DFT results

* amorphous SiO2 with 4.1 OH per nm², reaction O-H* + O-GeBr3* → (O)2GeBr2* + HBr (later ligand exchange; following O-H* + GeBr4 → O-GeBr3* + HBr; the grafted Ge is bonded to one O of the surface), 1.45 nm² cell: r2SCAN+rVV10 (remark: one patch of a glass that a learned potential made) imaginary wavenumber of the transition state (lower limit) 290 1/cm
* CH2CC on the Hf/N-terminated (100) surface of HfN: optB88-vdW//rev-vdW-DF2 (remark: the same calculation in rev-vdW-DF2 missed its lab check) E_form using CH4 gas and H2 gas as references 3.60 eV